SmGaTe2 (P21/m) by r²SCAN => bulk modulus K 52 GPa
Hf2NdF11 (Ibam, orthorhombic) by r²SCAN => bulk modulus K 92 GPa
TlSc3B (Pm-3m, cubic) by DFT-LDA => bulk modulus K 88 GPa
SnSc3N2 (P63/mmc, hexagonal) by r²SCAN => bulk modulus K 138 GPa
V3Mn2O8 (C2/m, monoclinic) by r²SCAN => bulk modulus K 152 GPa
Co5Fe3P6O24 (P-1, triclinic) by r²SCAN+U => bulk modulus K 124 GPa
GaTa4B (P4/nbm, tetragonal) by r²SCAN => bulk modulus K 228 GPa
Ga2Cu2La (P4/nmm, tetragonal) by r²SCAN+rVV10 => bulk modulus K 97 GPa
Cd15Be8NbO24 (P1) by r²SCAN => bulk modulus K 110 GPa
Bi3Ca4 (I-43d, cubic) by r²SCAN+rVV10 => bulk modulus K 39 GPa
Au3Pd4Sc (I4/mmm, tetragonal) by r²SCAN => bulk modulus K 160 GPa
ZnErAsO (P4/nmm, tetragonal) by r²SCAN+rVV10 => bulk modulus K 91 GPa